Computed values

## monoclinic Hf2MoS5Se3W (Pm)
r²SCAN results
remark: doubtful: it includes the strain energy of another functional's geometry
formation energy referenced to the Pm phases of WMo3S5Se3 and WHf3S5Se3: 74.58 meV/atom